Simulation summary

According to r²SCAN+rVV10, La2MgZnTe5 [Cmc21, no. 36] has an electron DOS mass mde of 1.6 mₑ, an effective density of states for electrons at T = 300 K of 5.1e+19 cm⁻³, an energy separation between the two lowest conduction bands of 0.00 eV, a hole effective mass mp* of 0.72 mₑ, a density of states effective mass of holes of 0.80 mₑ and a valence band effective density of states Nv at 300 K of 1.8e+19 cm⁻³. At the r2SCAN level, Yb3B5O12 [Pmna, no. 53] shows an electron DOS mass mde of 15 mₑ, an effective density of states for electrons at T = 300 K of 1.4e+21 cm⁻³, a splitting between the lowest CB and the next like-spin CB of 0.00 eV, a hole effective mass mp* of 20 mₑ, a density of states effective mass of holes of 8.9 mₑ and a valence band effective density of states Nv at 300 K of 6.7e+20 cm⁻³. According to r²SCAN+U, BaTi8O16 [I-4, no. 82] has an electron DOS mass mde of 10 mₑ, an effective density of states for electrons at T = 300 K of 8.4e+20 cm⁻³, a splitting between the lowest CB and the next like-spin CB of 0.00 eV, a density of states effective mass of holes of 14 mₑ, a valence band effective density of states Nv at 300 K of 1.4e+21 cm⁻³ and a splitting between the top valence band and the next same-spin band of 0.02 eV. According to r2SCAN, CeThN2Te [I4mm, no. 107] has an electron DOS mass mde of 26 mₑ, an effective density of states for electrons at T = 300 K of 3.3e+21 cm⁻³, an energy separation between the two lowest conduction bands of 0.00 eV, a hole effective mass mp* of 0.54 mₑ, a density of states effective mass of holes of 2.0 mₑ and a valence band effective density of states Nv at 300 K of 7e+19 cm⁻³. According to r²SCAN+rVV10, C10H12CoN6O6 [C2/c, no. 15] has an electron DOS mass mde of 8.6 mₑ, an effective density of states for electrons at T = 300 K of 6.3e+20 cm⁻³, a splitting between the lowest CB and the next like-spin CB of 0.00 eV, an exchange splitting between the conduction band minima of the two spin channels of 0.05 eV, a density of states effective mass of holes of 16 mₑ and a valence band effective density of states Nv at 300 K of 1.6e+21 cm⁻³. According to r²SCAN+rVV10, NaSrNpBr6 [P-31c, no. 163] has an electron DOS mass mde of 18 mₑ, an effective density of states for electrons at T = 300 K of 2e+21 cm⁻³, a splitting between the lowest CB and the next like-spin CB of 0.00 eV, an exchange splitting between the conduction band minima of the two spin channels of 0.79 eV, a density of states effective mass of holes of 8.6 mₑ and a valence band effective density of states Nv at 300 K of 6.3e+20 cm⁻³. According to r2SCAN, K3NaRe2O9 [P63/mmc, no. 194] has an electron DOS mass mde of 5.3 mₑ, an effective density of states for electrons at T = 300 K of 3.1e+20 cm⁻³, an energy separation between the two lowest conduction bands of 0.00 eV, a hole effective mass mp* of 5.4 mₑ, a density of states effective mass of holes of 5.8 mₑ and a valence band effective density of states Nv at 300 K of 3.5e+20 cm⁻³. According to r²SCAN+U+rVV10, TlAg2MoCl6 [R-3, no. 148] has an electron DOS mass mde of 2.9 mₑ, an effective density of states for electrons at T = 300 K of 1.2e+20 cm⁻³, a splitting between the lowest CB and the next like-spin CB of 0.02 eV, a hole effective mass mp* of 6.0 mₑ, a density of states effective mass of holes of 8.0 mₑ and a valence band effective density of states Nv at 300 K of 5.7e+20 cm⁻³.